We ran ωB97M-V//ωB97X-D3(BJ) on gaseous Sb(NEtMe)2(OH) (name: bis(ethylmethylamido)(hydroxo)antimony) and found that its change in the cation's energy on relaxing from the neutral's geometry is -0.64 eV.
When gaseous Co(CO)2(NO)(NMe3) (name: dicarbonyl(nitrosyl)(trimethylamine)cobalt) is calculated with ωB97M-V//ωB97X-D3(BJ) (remark: spin-contaminated), the change in the cation's energy on relaxing from the neutral's geometry is -0.57 eV.
When gaseous MoO2H(iPr-amd) (name: (N,N'-diisopropylacetamidinato)hydridodioxomolybdenum) is calculated with ωB97M-V//ωB97X-D3(BJ), the change in the cation's energy on relaxing from the neutral's geometry (the cation is rearranged) is -2.36 eV.
We ran ωB97M-V//ωB97X-D3(BJ) on gaseous NbCl5(py) (name: pentachloro(pyridine)niobium) and found that its change in the cation's energy on relaxing from the neutral's geometry is -0.89 eV and its change in the anion's energy on relaxing from the neutral's geometry is -0.40 eV.
We ran ωB97M-V//ωB97X-D3(BJ) on gaseous SnH3(hmds) (name: (bis(trimethylsilyl)amido)trihydridotin) and found that its change in the cation's energy on relaxing from the neutral's geometry is -0.58 eV.
We ran ωB97M-V//ωB97X-D3(BJ) on gaseous Sn(Me-amd)2 (name: bis(N,N'-dimethylacetamidinato)tin) and found that its change in the cation's energy on relaxing from the neutral's geometry is -0.62 eV.
When gaseous SeMe(NHtBu) (name: (tert-butylamido)(methyl)selenium) is calculated with ωB97M-V//ωB97X-D3(BJ) (remark: the ion is at best metastable), the change in the cation's energy on relaxing from the neutral's geometry is -0.87 eV.
We ran ωB97M-V//ωB97X-D3(BJ) on gaseous NiPr2 (name: diisopropylaminyl radical) and found that its change in the cation's energy on relaxing from the neutral's geometry (the cation is rearranged) is -4.14 eV.
We ran ωB97M-V//ωB97X-D3(BJ) on gaseous PH(NEtMe)2 (name: bis(ethylmethylamino)phosphine) and found that its change in the cation's energy on relaxing from the neutral's geometry is -0.75 eV.
When gaseous Ti(GeH3)(NMe2)3 (name: tris(dimethylamido)(germyl)titanium) is calculated with ωB97M-V//ωB97X-D3(BJ), the change in the cation's energy on relaxing from the neutral's geometry is -0.73 eV and the change in the anion's energy on relaxing from the neutral's geometry is -0.86 eV.
We ran ωB97M-V//ωB97X-D3(BJ) on gaseous AsMe2(NEt2) (name: (diethylamino)dimethylarsine) and found that its change in the cation's energy on relaxing from the neutral's geometry is -0.68 eV.
We ran ωB97M-V//ωB97X-D3(BJ) on gaseous NbCl5(NHMe2) (name: pentachloro(dimethylamine)niobium) and found that its change in the cation's energy on relaxing from the neutral's geometry (the cation is in loosely held pieces) is -1.59 eV and its change in the anion's energy on relaxing from the neutral's geometry is -0.37 eV.
We ran ωB97M-V//ωB97X-D3(BJ) on gaseous V(NtBu)Cl3 (name: (tert-butylimido)trichlorovanadium) (remark: the ion is at best metastable) and found that its change in the cation's energy on relaxing from the neutral's geometry is -0.46 eV.
When gaseous As(NH2)(OtBu)2 (name: aminobis(tert-butoxy)arsine) is calculated with ωB97M-V//ωB97X-D3(BJ), the change in the cation's energy on relaxing from the neutral's geometry is -0.61 eV.
When gaseous BCl2(NC4H8) (name: dichloro(pyrrolidino)borane) is calculated with ωB97M-V//ωB97X-D3(BJ), the change in the cation's energy on relaxing from the neutral's geometry is -0.37 eV.